When the band of the O-H stretch of hydrogen-bonded OH bonded to Si (one mode per cell) at the reacting site before the step O-Hf(OMe)3* + H2S → O-Hf(OMe)2(SH)* + MeOH (earlier: Hf(OMe)4 monomer binds at O-H and loses OMe as MeOH) on SiO2(101) (α-cristobalite, 4.9 single silanols/nm²) (in-plane cell area of 1.6 nm²) is calculated with r2SCAN+rVV10, the average length of the stretching bonds is 0.981 Å, the longitudinal interatomic force constant (Cartesian IFC) of the bond is 40.6 eV/Å² and the H···O hydrogen-bond length is 1.81 Å.